Relaxed structures from a DFT study of these cases:
- bis(ethylcyclopentadienyl)ruthenium adsorbed on a full inhibitor layer of (tert-butyl)(dimethylamino)dimethylsilane (bound by SiMe2(tBu)(NMe2) + H* → SiC6H15* + C2H7N; 2.1 per nm²) on amorphous SiO2 with 4.1 OH per nm²
- the reaction O-H* + Ru(EtCp)2 → O-Ru(EtCp)* + EtCpH (Ru(EtCp)2 = bis(ethylcyclopentadienyl)ruthenium) at a full inhibitor layer of (tert-butyl)(dimethylamino)dimethylsilane (bound by SiMe2(tBu)(NMe2) + H* → SiC6H15* + C2H7N; 2.1 per nm²) on amorphous SiO2 with 4.1 OH per nm²
- the reaction O-[C6H15Si]* + Ru(EtCp)2 → O-Ru(EtCp)* + [C6H15Si]EtCp (Ru(EtCp)2 = bis(ethylcyclopentadienyl)ruthenium) at a full inhibitor layer of (tert-butyl)(dimethylamino)dimethylsilane (bound by SiMe2(tBu)(NMe2) + H* → SiC6H15* + C2H7N; 2.1 per nm²) on amorphous SiO2 with 4.1 OH per nm²
- bis(ethylcyclopentadienyl)ruthenium adsorbed on a full inhibitor layer of (tert-butyl)(dimethylamino)dimethylsilane (bound by SiMe2(tBu)(NMe2) + H* → SiC6H15* + C2H7N; 2.1 per nm²), less one molecule per cell, on amorphous SiO2 with 4.1 OH per nm²
- the reaction O-H* + Ru(EtCp)2 → O-Ru(EtCp)* + EtCpH (Ru(EtCp)2 = bis(ethylcyclopentadienyl)ruthenium) at a full inhibitor layer of (tert-butyl)(dimethylamino)dimethylsilane (bound by SiMe2(tBu)(NMe2) + H* → SiC6H15* + C2H7N; 2.1 per nm²), less one molecule per cell, on amorphous SiO2 with 4.1 OH per nm²
- the reaction O-[C6H15Si]* + Ru(EtCp)2 → O-Ru(EtCp)* + [C6H15Si]EtCp (Ru(EtCp)2 = bis(ethylcyclopentadienyl)ruthenium) at a full inhibitor layer of (tert-butyl)(dimethylamino)dimethylsilane (bound by SiMe2(tBu)(NMe2) + H* → SiC6H15* + C2H7N; 2.1 per nm²), less one molecule per cell, on amorphous SiO2 with 4.1 OH per nm²

They can include metastable forms and reference structures, such as a clean host or a free molecule. Learned potentials proposed many of the starting structures, and made any amorphous part.

A slab (C32H72O60RuSi32), relaxed in r2SCAN+rVV10 with the first 34 atoms held:
197
Lattice="12.0481 0 0 -0.1842 12.0409 0 0 0 32.5" pbc="T T F"
H 6.495 8.504 6
H 1.397 2.37 6.221
H 5.891 4.253 6.189
H 11.44 11.547 6.236
O 0.269 11.591 6.618
O 0.771 2.226 6.933
O 8.161 3.645 7.092
H 10.633 4.226 7.212
Si 6.606 3.958 7.436
Si 6.571 8.685 7.449
Si 0.771 0.764 7.654
O 7.192 10.182 7.744
H 2.94 4.14 7.884
Si 9.444 3.98 8.027
O 5.941 2.668 8.148
O 7.549 7.546 8.092
O 5.076 8.57 8.086
O 2.237 0.405 8.21
O 6.488 5.182 8.481
O 9.145 0.083 8.704
O 11.695 0.874 8.784
O 9.067 5.368 8.81
O 3.884 10.753 8.875
O 9.703 2.679 8.951
Si 7.654 6.183 8.968
Si 7.948 10.878 9.001
Si 3.326 0.06 9.347
Si 10.2 1.178 9.301
Si 4.285 9.267 9.312
O 8.806 9.659 9.647
O 2.968 8.441 9.835
O 6.863 11.426 10.101
O 5.329 9.28 10.562
O 2.308 11.819 10.685
Si 2.998 4.312 9.33
O 2.956 5.902 9.502
O 4.462 1.173 9.664
Si 5.349 2.529 9.658
O 4.372 3.764 9.979
O 1.795 3.585 10.138
O 7.343 6.443 10.534
Si 2.816 7.038 10.615
O 6.527 2.657 10.774
O 10.346 1.117 10.905
Si 9.198 9.487 11.215
O 1.389 6.795 11.371
O 10.688 10.025 11.451
O 11.751 3.314 11.569
O 4.117 7.047 11.601
O 9.052 3.2 11.706
Si 1.322 3.339 11.668
O 9.023 7.98 11.743
Si 7.114 11.506 11.704
Si 10.463 2.401 11.904
Si 4.994 8.393 11.922
Si 7.611 2.495 11.963
Si 7.708 7.059 11.983
Si 1.982 0.317 12.11
O 7.898 0.908 12.078
O 8.194 10.392 12.091
O 1.981 1.945 12.214
O 0.284 11.888 12.31
O 6.423 7.924 12.52
O 1.786 4.576 12.641
O 5.858 11.273 12.697
Si 11.402 10.657 12.75
Si 1.219 6.101 12.853
O 4.031 9.271 12.885
O 8.079 5.937 13.07
O 2.702 11.629 13.237
O 0.287 9.445 13.284
O 10.733 1.856 13.391
O 7.128 2.946 13.451
O 11.87 5.965 13.664
O 1.974 7.244 13.757
O 10.318 11.296 13.791
Si 3.358 10.312 13.921
Si 1.14 8.547 14.324
Si 5.886 11.414 14.33
Si 10.231 0.741 14.435
O 9.499 4.181 14.475
Si 8.744 5.632 14.52
O 6.118 0.931 14.701
O 8.7 1.135 14.807
Si 7.328 1.997 14.769
H 1.264 2.46 14.827
O 9.803 6.799 14.92
O 2.304 9.525 14.87
O 4.487 10.867 14.915
H 5.038 4.306 14.953
O 7.074 10.592 15.006
H 10.203 4.073 15.127
Si 11.397 6.516 15.179
O 0.081 7.982 15.393
O 7.61 5.589 15.676
H 5.085 8.615 15.72
O 11.051 0.807 15.804
H 9.452 8.936 15.807
H 1.844 11.687 15.83
C 1.138 2.659 15.896
H 7.389 4.676 15.913
H 6.507 7.575 15.898
H 3.977 1.425 16.043
H 0.563 3.584 16.009
C 4.763 4.417 16.008
H 2.321 6.492 15.966
H 9.877 10.623 16.012
O 7.057 2.823 16.141
H 3.679 4.336 16.06
H 2.137 2.826 16.298
H 5.052 5.424 16.304
O 11.676 5.571 16.427
C 5.745 8.134 16.441
C 9.305 9.806 16.446
Si 7.549 10.339 16.574
Si 0.329 1.194 16.699
C 1.275 11.763 16.754
H 0.712 10.833 16.878
C 4.439 1.603 17.013
Si 5.603 3.058 16.972
C 2.326 6.572 17.041
H 5.143 7.406 16.999
H 10.035 7.708 17.169
H 8.524 0.544 17.26
H 4.872 0.662 17.348
H 2.355 8.76 17.363
C 6.344 9.141 17.424
H 9.718 9.627 17.435
H 4.587 10.449 17.376
H 6.797 0.385 17.569
H 9.82 2.198 17.579
H 2.001 11.839 17.567
C 7.561 11.898 17.587
H 3.644 1.861 17.724
H 2.239 4.422 17.697
C 2.347 7.764 17.781
H 10.93 3.513 17.976
C 2.285 5.464 17.962
H 7.845 7.704 18.037
H 9.836 5.3 18.065
C 10.389 7.375 18.125
C 5.196 9.902 18.1
H 7.074 5.351 18.226
C 10.564 2.536 18.304
H 8.147 3.954 18.34
Ru 0.5 6.573 18.327
C 11.714 1.533 18.431
H 10.285 11.775 18.376
C 7.116 8.37 18.497
H 4.543 9.175 18.594
H 7.763 11.634 18.63
C 6.069 3.488 18.761
C 7.266 4.427 18.776
C 9.909 6.12 18.776
H 4.677 5.148 18.909
H 11.439 9.168 18.879
H 5.546 10.602 18.864
C 11.198 0.219 19.027
H 1.086 3.085 19.029
C 11.144 8.137 19.007
H 6.425 7.748 19.083
H 7.328 1.772 19.249
H 8.918 6.263 19.231
C 2.335 7.424 19.18
H 7.645 9.026 19.198
H 11.835 11.559 19.2
H 1.664 1.431 19.318
C 0.78 2.079 19.331
H 10.044 2.665 19.26
C 2.318 5.989 19.276
H 2.45 10.216 19.267
H 3.978 3.604 19.416
C 4.892 4.206 19.414
H 5.615 1.506 19.597
C 6.415 2.252 19.598
H 7.509 4.698 19.811
C 10.993 5.958 19.811
H 10.712 0.406 19.993
C 11.528 7.252 20.073
H 0.981 9.803 20.15
H 2.355 5.417 20.19
C 2.069 9.764 20.183
C 2.57 8.336 20.343
H 0.447 2.134 20.374
H 11.318 3.924 20.351
H 5.133 4.437 20.46
H 3.657 8.356 20.501
H 6.579 2.56 20.639
C 10.997 4.85 20.821
H 0.052 7.537 20.942
H 2.398 10.381 21.02
H 9.955 4.671 21.126
H 2.157 7.881 21.248
H 0.834 5.307 21.802
C 11.841 5.104 22.062
H 11.47 5.956 22.635
H 11.831 4.233 22.719

A slab (C25H62O60RuSi32), relaxed in r2SCAN+rVV10 with the first 34 atoms held:
180
Lattice="12.0481 0 0 -0.1842 12.0409 0 0 0 32.5" pbc="T T F"
H 6.495 8.504 6
H 1.397 2.37 6.221
H 5.891 4.253 6.189
H 11.44 11.547 6.236
O 0.269 11.591 6.618
O 0.771 2.226 6.933
O 8.161 3.645 7.092
H 10.633 4.226 7.212
Si 6.606 3.958 7.436
Si 6.571 8.685 7.449
Si 0.771 0.764 7.654
O 7.192 10.182 7.744
H 2.94 4.14 7.884
Si 9.444 3.98 8.027
O 5.941 2.668 8.148
O 7.549 7.546 8.092
O 5.076 8.57 8.086
O 2.237 0.405 8.21
O 6.488 5.182 8.481
O 9.145 0.083 8.704
O 11.695 0.874 8.784
O 9.067 5.368 8.81
O 3.884 10.753 8.875
O 9.703 2.679 8.951
Si 7.654 6.183 8.968
Si 7.948 10.878 9.001
Si 3.326 0.06 9.347
Si 10.2 1.178 9.301
Si 4.285 9.267 9.312
O 8.806 9.659 9.647
O 2.968 8.441 9.835
O 6.863 11.426 10.101
O 5.329 9.28 10.562
O 2.308 11.819 10.685
Si 3.008 4.3 9.329
O 3.019 5.895 9.465
O 4.469 1.163 9.662
Si 5.356 2.517 9.658
O 4.371 3.742 9.989
O 1.793 3.608 10.151
O 7.272 6.488 10.495
Si 2.867 7.024 10.577
O 6.531 2.636 10.774
O 10.336 1.095 10.906
Si 9.197 9.468 11.215
O 1.429 6.798 11.295
O 10.679 10.003 11.503
O 11.729 3.279 11.558
O 4.144 7.037 11.588
O 9.036 3.168 11.74
Si 1.295 3.321 11.668
O 9.007 7.952 11.721
Si 7.108 11.477 11.72
Si 10.447 2.366 11.922
Si 7.668 7.061 11.941
Si 4.993 8.397 11.925
Si 7.592 2.464 11.982
Si 1.981 0.293 12.123
O 7.887 0.88 12.09
O 8.195 10.367 12.093
O 1.959 1.926 12.209
O 0.294 11.833 12.349
O 6.423 7.945 12.532
O 1.713 4.575 12.647
Si 1.188 6.119 12.75
Si 11.375 10.639 12.813
O 5.904 11.22 12.777
O 7.985 5.832 12.919
O 4.001 9.251 12.88
O 11.715 6.134 13.311
O 2.712 11.61 13.252
O 10.73 1.828 13.407
O 0.213 9.4 13.38
O 7.073 2.896 13.46
O 1.917 7.192 13.75
Si 3.359 10.288 13.941
O 10.315 11.294 13.869
Si 8.613 5.611 14.389
Si 1.137 8.502 14.351
Si 5.924 11.348 14.42
Si 10.223 0.753 14.497
O 9.451 4.211 14.454
O 9.638 6.854 14.673
O 6.126 0.869 14.8
O 8.687 1.161 14.839
Si 7.291 1.989 14.808
H 1.538 2.23 14.831
Si 11.208 6.511 14.824
O 2.292 9.487 14.882
O 4.499 10.792 14.944
H 4.431 4.096 15.133
O 7.087 10.524 15.148
H 10.109 4.172 15.168
O 0.035 7.853 15.39
O 7.46 5.622 15.511
H 0.654 3.491 15.711
C 1.251 2.582 15.826
H 7.278 4.72 15.818
O 11.033 0.857 15.87
H 9.881 9.873 15.923
H 5.114 5.437 16.046
O 11.536 5.484 15.998
H 5.096 8.479 16.021
H 1.737 11.544 16.049
O 7.012 2.901 16.121
C 4.628 4.466 16.144
H 2.171 2.856 16.345
H 6.569 7.539 16.283
H 9.088 8.343 16.283
H 4.13 1.369 16.389
H 3.656 4.619 16.617
C 9.209 9.372 16.623
Si 0.328 1.259 16.747
Si 7.584 10.254 16.72
C 5.777 8.095 16.784
C 1.164 11.757 16.951
Si 5.645 3.207 17.072
H 0.521 10.892 17.142
H 8.823 0.402 17.256
C 4.58 1.699 17.326
Ru 0.488 6.763 17.282
H 5.225 7.37 17.396
H 4.573 10.518 17.407
H 7.083 0.463 17.507
H 9.689 9.352 17.602
C 7.782 11.875 17.614
H 9.83 2.52 17.706
H 11.059 3.792 17.704
H 3.185 7.554 17.704
C 6.316 9.216 17.674
H 5.098 0.848 17.765
H 1.881 11.839 17.772
H 3.768 1.972 18.009
H 7.053 5.749 18.01
H 8.268 4.47 18.059
C 2.295 7.257 18.238
C 5.147 10.051 18.211
C 10.691 2.919 18.251
H 2.464 5.016 18.309
C 11.776 1.852 18.437
C 1.901 5.904 18.547
C 7.395 4.88 18.572
H 7.852 7.923 18.552
H 1.279 9.204 18.619
H 10.45 0.124 18.683
H 1.358 3.282 18.688
C 6.288 3.834 18.742
C 1.284 8.13 18.727
H 7.919 11.692 18.684
H 4.461 9.406 18.776
C 7.053 8.595 18.871
H 5.487 10.833 18.895
H 4.747 5.368 18.975
H 7.692 2.193 19.087
H 11.044 9.804 19.095
C 11.217 0.67 19.234
C 0.912 2.437 19.212
H 10.325 3.264 19.227
C 0.641 5.952 19.213
C 0.239 7.332 19.302
H 1.694 1.69 19.378
H 10.164 7.42 19.377
C 5.117 4.48 19.494
H 6.35 8.007 19.475
H 7.489 9.357 19.525
H 11.824 12.006 19.496
C 6.839 2.669 19.574
H 4.277 3.792 19.634
H 0.066 5.111 19.568
H 7.723 5.23 19.559
H 6.084 1.901 19.763
C 11.019 7.809 19.94
C 10.931 9.321 20.065
H 10.765 1.021 20.171
H 0.588 2.788 20.2
H 7.18 3.043 20.547
H 5.445 4.798 20.49
H 9.968 9.628 20.477
H 11.717 9.706 20.718
H 10.951 7.351 20.934

A slab (C26H58O60RuSi31), relaxed in r2SCAN+rVV10 with the first 34 atoms held:
176
Lattice="12.0481 0 0 -0.1842 12.0409 0 0 0 30" pbc="T T F"
H 6.495 8.504 6
H 1.397 2.37 6.221
H 5.891 4.253 6.189
H 11.44 11.547 6.236
O 0.269 11.591 6.618
O 0.771 2.226 6.933
O 8.161 3.645 7.092
H 10.633 4.226 7.212
Si 6.606 3.958 7.436
Si 6.571 8.685 7.449
Si 0.771 0.764 7.654
O 7.192 10.182 7.744
H 2.94 4.14 7.884
Si 9.444 3.98 8.027
O 5.941 2.668 8.148
O 7.549 7.546 8.092
O 5.076 8.57 8.086
O 2.237 0.405 8.21
O 6.488 5.182 8.481
O 9.145 0.083 8.704
O 11.695 0.874 8.784
O 9.067 5.368 8.81
O 3.884 10.753 8.875
O 9.703 2.679 8.951
Si 7.654 6.183 8.968
Si 7.948 10.878 9.001
Si 3.326 0.06 9.346
Si 10.2 1.178 9.301
Si 4.285 9.267 9.312
O 8.806 9.659 9.647
O 2.968 8.441 9.835
O 6.863 11.426 10.101
O 5.329 9.28 10.562
O 2.308 11.819 10.685
Si 3.016 4.297 9.331
O 3.016 5.893 9.46
O 4.472 1.163 9.66
Si 5.366 2.513 9.67
O 4.387 3.747 9.989
O 1.808 3.597 10.157
O 7.308 6.432 10.527
Si 2.846 7.02 10.574
O 6.527 2.608 10.819
O 10.332 1.089 10.904
Si 9.19 9.468 11.217
O 1.402 6.784 11.275
O 11.725 3.263 11.539
O 10.664 10.008 11.511
O 4.132 7.028 11.577
Si 1.291 3.317 11.67
O 8.992 7.958 11.722
Si 7.092 11.49 11.699
O 9.038 3.167 11.787
Si 10.452 2.351 11.926
Si 4.961 8.397 11.91
Si 7.606 2.43 12.022
Si 7.649 7.074 11.963
Si 1.993 0.289 12.132
O 7.946 0.851 12.085
O 8.155 10.348 12.106
O 1.955 1.923 12.216
O 0.309 11.815 12.354
O 6.403 7.986 12.502
O 1.673 4.577 12.646
Si 1.154 6.127 12.747
O 5.823 11.306 12.682
O 3.969 9.258 12.846
Si 11.408 10.605 12.818
O 7.932 5.995 13.119
O 11.69 6.171 13.338
O 2.731 11.62 13.268
O 10.731 1.829 13.417
O 0.241 9.362 13.356
O 7.127 2.769 13.539
O 1.945 7.182 13.711
Si 3.351 10.273 13.943
O 10.343 11.253 13.878
H 7.842 10.122 14.09
Si 5.945 11.23 14.329
Si 1.153 8.465 14.359
Si 10.339 0.718 14.527
Si 8.293 6.26 14.693
O 9.672 7.125 14.743
O 7.13 10.204 14.74
O 6.276 0.678 14.899
O 8.807 1.072 14.929
Si 7.385 1.84 14.869
H 1.819 2.252 14.939
Si 11.196 6.596 14.859
O 2.289 9.481 14.879
O 4.546 10.711 14.923
H 4.484 4.087 15.362
O 8.648 4.856 15.41
O 0.112 7.8 15.406
O 7.106 7.029 15.468
H 7.07 7.993 15.519
H 0.797 3.481 15.701
H 7.988 4.216 15.737
O 11.257 0.827 15.815
C 1.427 2.611 15.896
O 11.318 5.354 15.881
H 10.491 4.849 15.95
H 5.484 5.338 16.104
O 7.15 2.77 16.169
H 2.043 11.63 16.167
C 4.874 4.457 16.316
H 4.943 8.668 16.28
H 4.253 1.327 16.447
H 2.281 2.945 16.49
H 8.587 9.699 16.567
Si 0.495 1.259 16.769
H 4.017 4.788 16.91
C 1.374 11.794 17.011
H 0.775 10.891 17.146
Si 5.824 3.107 17.172
C 4.774 1.584 17.37
C 4.913 8.687 17.357
H 7.489 11.957 17.544
H 9.987 2.554 17.563
C 8.388 9.905 17.607
H 5.357 0.713 17.678
H 9.148 7.223 17.678
H 11.224 3.804 17.811
H 11.253 8.611 17.819
H 4.015 10.684 17.784
H 5.754 6.703 17.91
H 2.001 11.907 17.898
H 4.019 1.767 18.142
H 8.493 4.312 18.122
H 7.276 5.581 18.15
C 7.804 11.102 18.125
C 10.789 2.893 18.227
C 5.332 7.64 18.227
C 4.412 9.754 18.161
C 11.846 1.806 18.432
H 10.425 0.138 18.513
H 11.479 7.014 18.531
C 9.427 7.737 18.603
C 10.942 7.958 18.637
Ru 6.519 9.424 18.649
C 7.629 4.69 18.67
C 8.686 9.03 18.697
C 6.55 3.616 18.835
H 7.974 1.951 18.903
H 1.39 3.247 18.865
C 11.205 0.597 19.126
H 10.329 3.156 19.187
C 0.924 2.364 19.312
H 4.938 5.034 19.306
H 9.128 7.083 19.426
H 11.758 11.866 19.361
H 1.706 1.622 19.498
C 7.179 2.392 19.509
C 4.518 9.372 19.539
C 7.747 10.976 19.55
C 5.093 8.06 19.569
H 11.243 8.427 19.576
H 6.434 1.619 19.709
C 5.417 4.147 19.725
H 7.983 5.009 19.657
H 3.247 11.894 19.758
H 4.643 3.393 19.893
C 8.287 9.701 19.897
H 10.738 0.906 20.069
H 7.379 11.716 20.243
H 4.934 12.021 20.246
H 0.525 2.663 20.288
H 7.623 2.681 20.47
H 5.306 7.492 20.463
C 3.959 11.631 20.542
H 5.819 4.423 20.707
C 4.027 10.124 20.736
H 8.382 9.302 20.896
H 3.029 9.749 20.996
H 3.83 0.094 21.457
H 4.671 9.885 21.588

A slab (C26H58O60RuSi31), relaxed in r2SCAN+rVV10 with the first 34 atoms held:
176
Lattice="12.0481 0 0 -0.1842 12.0409 0 0 0 30" pbc="T T F"
H 6.495 8.504 6
H 1.397 2.37 6.221
H 5.891 4.253 6.189
H 11.44 11.547 6.236
O 0.269 11.591 6.618
O 0.771 2.226 6.933
O 8.161 3.645 7.092
H 10.633 4.226 7.212
Si 6.606 3.958 7.436
Si 6.571 8.685 7.449
Si 0.771 0.764 7.654
O 7.192 10.182 7.744
H 2.94 4.14 7.884
Si 9.444 3.98 8.027
O 5.941 2.668 8.148
O 7.549 7.546 8.092
O 5.076 8.57 8.086
O 2.237 0.405 8.21
O 6.488 5.182 8.481
O 9.145 0.083 8.704
O 11.695 0.874 8.784
O 9.067 5.368 8.81
O 3.884 10.753 8.875
O 9.703 2.679 8.951
Si 7.654 6.183 8.968
Si 7.948 10.878 9.001
Si 3.326 0.06 9.346
Si 10.2 1.178 9.301
Si 4.285 9.267 9.312
O 8.806 9.659 9.647
O 2.968 8.441 9.835
O 6.863 11.426 10.101
O 5.329 9.28 10.562
O 2.308 11.819 10.685
Si 3.019 4.297 9.331
O 3.023 5.893 9.455
O 4.472 1.163 9.661
Si 5.367 2.513 9.67
O 4.389 3.746 9.989
O 1.812 3.6 10.161
O 7.302 6.438 10.523
Si 2.854 7.018 10.571
O 6.527 2.609 10.819
O 10.334 1.089 10.904
Si 9.201 9.469 11.212
O 1.412 6.781 11.272
O 11.732 3.259 11.542
O 10.682 10.006 11.489
O 4.14 7.026 11.575
Si 1.299 3.316 11.675
O 9.001 7.956 11.71
Si 7.104 11.476 11.704
O 9.038 3.168 11.777
Si 10.452 2.355 11.92
Si 4.964 8.399 11.91
Si 7.607 2.429 12.019
Si 7.652 7.082 11.954
Si 2.005 0.289 12.138
O 7.94 0.849 12.084
O 8.18 10.353 12.103
O 1.968 1.924 12.222
O 0.315 11.826 12.362
O 6.409 7.996 12.502
O 1.678 4.577 12.652
Si 1.16 6.127 12.743
O 5.855 11.269 12.711
O 3.964 9.252 12.846
Si 11.411 10.609 12.799
O 7.93 5.998 13.105
O 11.691 6.178 13.314
O 0.252 9.372 13.336
O 2.746 11.618 13.274
O 10.72 1.836 13.414
O 7.137 2.769 13.537
O 1.945 7.184 13.714
O 10.327 11.247 13.849
Si 3.361 10.267 13.952
Si 1.149 8.472 14.347
H 7.992 10.273 14.435
Si 5.961 11.22 14.358
Si 10.335 0.71 14.507
Si 8.28 6.294 14.676
O 9.67 7.139 14.717
Si 11.188 6.603 14.831
O 6.269 0.683 14.897
O 8.804 1.054 14.928
Si 7.385 1.841 14.871
O 2.285 9.484 14.883
O 7.128 10.206 14.86
O 4.565 10.673 14.937
H 1.868 2.25 15.099
H 4.546 4.063 15.185
H 6.993 8.059 15.243
O 8.617 4.907 15.427
O 7.106 7.115 15.421
O 0.097 7.811 15.381
H 0.753 3.474 15.723
H 7.964 4.24 15.708
O 11.277 0.785 15.778
O 11.315 5.354 15.843
H 10.484 4.863 15.943
C 1.383 2.629 16.005
H 5.432 5.378 15.972
O 7.162 2.789 16.159
C 4.857 4.466 16.153
H 1.912 11.612 16.219
H 4.274 1.351 16.53
H 2.175 3.003 16.659
H 3.952 4.757 16.695
H 2.4 7.241 16.74
Si 0.419 1.265 16.824
Si 5.819 3.202 17.117
C 1.355 11.852 17.127
C 4.805 1.671 17.427
H 10.064 2.955 17.356
H 5.323 7.982 17.377
H 0.819 10.951 17.428
H 11.427 9.265 17.506
H 1.246 5.014 17.697
H 5.42 0.834 17.766
C 2.399 6.923 17.771
H 2.278 0.035 17.9
H 11.426 3.94 17.928
H 7.095 5.824 17.887
H 3.406 9.509 17.947
H 8.412 4.649 17.985
H 9.836 0.541 18.118
H 4.061 1.876 18.202
C 10.79 3.085 18.167
H 10.242 6.949 18.175
H 5.894 9.435 18.207
C 1.8 5.732 18.281
C 5.294 8.53 18.322
C 11.593 1.804 18.407
C 7.514 5.011 18.486
C 11.413 8.833 18.495
C 6.501 3.887 18.733
C 3.851 8.863 18.71
C 3.023 7.625 18.849
C 10.782 7.603 18.847
C 10.627 0.7 18.855
H 7.969 2.279 18.961
H 4.849 5.297 19.017
H 10.944 11.784 19.015
H 10.221 3.34 19.069
H 5.768 7.903 19.081
H 1.337 2.791 19.194
Ru 0.876 7.451 19.249
H 7.824 5.436 19.447
C 0.586 2.058 19.504
C 7.172 2.763 19.53
C 5.326 4.462 19.534
H 3.833 9.422 19.649
H 4.554 3.715 19.742
C 2.055 5.685 19.688
C -0.038 9.374 19.676
H 0.52 10.295 19.748
H 10.149 0.982 19.801
H 1.106 1.14 19.789
H 6.455 1.994 19.83
C 2.809 6.85 20.035
C 10.982 7.37 20.246
H 0.098 2.452 20.404
H 7.62 3.169 20.445
H 1.74 4.907 20.367
H 10.218 5.399 20.386
H 5.685 4.837 20.5
C 11.739 8.475 20.754
C 10.4 6.252 21.047
H 8.374 7.04 21.008
H 3.17 7.102 21.021
C 9.097 6.667 21.736
H 11.122 5.919 21.797
H -0.001 8.604 21.781
H 8.645 5.827 22.267
H 9.28 7.467 22.456

A slab (C26H58O60RuSi31), relaxed in r2SCAN+rVV10 with the first 34 atoms held:
176
Lattice="12.0481 0 0 -0.1842 12.0409 0 0 0 30" pbc="T T F"
H 6.495 8.504 6
H 1.397 2.37 6.221
H 5.891 4.253 6.189
H 11.44 11.547 6.236
O 0.269 11.591 6.618
O 0.771 2.226 6.933
O 8.161 3.645 7.092
H 10.633 4.226 7.212
Si 6.606 3.958 7.436
Si 6.571 8.685 7.449
Si 0.771 0.764 7.654
O 7.192 10.182 7.744
H 2.94 4.14 7.884
Si 9.444 3.98 8.027
O 5.941 2.668 8.148
O 7.549 7.546 8.092
O 5.076 8.57 8.086
O 2.237 0.405 8.21
O 6.488 5.182 8.481
O 9.145 0.083 8.704
O 11.695 0.874 8.784
O 9.067 5.368 8.81
O 3.884 10.753 8.875
O 9.703 2.679 8.951
Si 7.654 6.183 8.968
Si 7.948 10.878 9.001
Si 3.326 0.06 9.346
Si 10.2 1.178 9.301
Si 4.285 9.267 9.312
O 8.806 9.659 9.647
O 2.968 8.441 9.835
O 6.863 11.426 10.101
O 5.329 9.28 10.562
O 2.308 11.819 10.685
Si 3.017 4.296 9.331
O 3.014 5.892 9.458
O 4.472 1.163 9.661
Si 5.366 2.513 9.669
O 4.389 3.748 9.989
O 1.811 3.593 10.159
O 7.308 6.43 10.527
Si 2.846 7.019 10.573
O 6.531 2.606 10.813
O 10.336 1.09 10.905
Si 9.196 9.471 11.216
O 1.404 6.783 11.277
O 11.731 3.262 11.543
O 10.67 10.012 11.515
O 4.135 7.025 11.574
Si 1.298 3.315 11.673
O 8.996 7.959 11.714
Si 7.095 11.487 11.699
O 9.041 3.167 11.787
Si 10.456 2.352 11.927
Si 4.961 8.395 11.908
Si 7.608 2.429 12.017
Si 7.651 7.078 11.958
Si 2.003 0.285 12.138
O 7.947 0.849 12.084
O 8.162 10.35 12.105
O 1.961 1.92 12.219
O 0.319 11.81 12.373
O 6.406 7.991 12.498
O 1.684 4.577 12.647
O 5.832 11.299 12.688
Si 1.162 6.126 12.751
O 3.968 9.253 12.845
Si 11.405 10.608 12.829
O 7.932 6.01 13.125
O 11.701 6.162 13.349
O 2.751 11.617 13.269
O 10.733 1.833 13.419
O 0.228 9.361 13.374
O 7.118 2.768 13.529
O 1.951 7.188 13.708
Si 3.36 10.266 13.948
O 10.331 11.262 13.877
H 7.89 10.157 14.13
Si 5.956 11.219 14.334
Si 1.155 8.465 14.366
Si 10.334 0.726 14.532
Si 8.283 6.328 14.692
O 9.684 7.157 14.724
O 7.138 10.18 14.738
O 6.289 0.666 14.903
O 8.806 1.097 14.937
Si 7.378 1.85 14.867
H 1.761 2.314 14.912
H 4.632 4.127 14.945
Si 11.195 6.602 14.862
O 2.29 9.485 14.883
O 4.564 10.682 14.93
H 7.033 8.126 15.256
O 7.121 7.177 15.425
O 0.128 7.789 15.416
O 8.592 4.947 15.468
H 0.678 3.517 15.634
H 7.938 4.272 15.724
O 11.253 0.822 15.82
H 5.442 5.429 15.828
C 1.349 2.685 15.856
C 4.845 4.521 15.944
O 11.276 5.363 15.891
H 10.428 4.897 15.975
O 7.112 2.806 16.145
H 2.004 11.698 16.123
H 4.171 1.414 16.275
H 2.183 3.079 16.44
H 3.89 4.815 16.386
H 8.355 10.139 16.708
Si 0.474 1.319 16.766
Si 5.698 3.237 16.986
C 1.401 11.889 17.011
H 5.255 8.164 17.077
C 4.639 1.726 17.209
H 0.826 10.985 17.227
H 4.118 10.583 17.454
H 5.207 0.877 17.598
H 9.873 2.449 17.599
H 7.561 0.408 17.7
H 11.111 9.022 17.679
H 2.277 0.006 17.841
H 11.027 3.793 17.762
C 8.283 10.399 17.752
H 3.84 1.951 17.921
H 6.939 5.843 17.873
H 8.969 7.707 17.856
C 5.09 8.65 18.028
H 8.215 4.639 18.084
C 10.671 2.868 18.221
C 4.491 9.933 18.231
C 7.751 11.618 18.278
C 11.815 1.869 18.425
H 11.388 7.455 18.439
C 7.283 5.021 18.507
H 10.536 0.098 18.587
C 10.887 8.418 18.56
C 6.237 3.911 18.66
C 9.374 8.244 18.719
H 1.251 3.443 18.781
H 4.535 5.294 18.803
C 8.685 9.565 18.843
Ru 6.54 9.96 18.992
H 7.729 2.366 19.056
C 11.287 0.637 19.168
H 10.227 3.132 19.189
C 0.875 2.532 19.254
C 5.438 8.123 19.311
H 1.72 1.855 19.417
C 4.988 4.469 19.358
H 11.313 8.923 19.43
H -0.143 11.979 19.415
C 6.829 2.784 19.512
H 4.224 3.7 19.508
H 7.525 5.441 19.491
H 5.923 7.18 19.502
H 3.998 0.191 19.622
H 9.157 7.632 19.599
C 4.469 10.21 19.637
H 6.116 1.969 19.667
C 7.829 11.548 19.706
H 1.799 10.711 19.902
H 10.812 0.94 20.109
C 8.406 10.286 20.05
H 0.49 2.809 20.242
H 5.257 4.853 20.349
C 5.055 9.082 20.3
C 3.824 11.38 20.309
H 7.701 0.272 20.401
H 7.11 3.171 20.499
C 2.397 11.046 20.752
H 8.594 9.925 21.051
H 4.418 11.684 21.175
H 1.904 11.912 21.199
H 5.19 8.984 21.367
H 2.401 10.24 21.488
